DFT results

Cr2YLaO6 (R3, rhombohedral), P = 5 GPa / r2SCAN meta-GGA / net magnetic moment 0.0 μB/atom
RuTiNb2O8 (P2/m, monoclinic) / DFT-LDA / net magnetic moment 0.0 μB/atom
Pd4PtCo4Fe3 (Pmm2, orthorhombic), (010) in-plane biaxial strain of -2.25% / GGA-PBEsol / net magnetic moment 1.4 μB/atom
Co3Nb (Pm-3m, cubic), fixed NbRu3 cell / GGA-PBE / net magnetic moment 0.5 μB/atom; vs measured: unstrained Co3Nb (C15, Fd-3m): saturation moment per atom 0.128 μB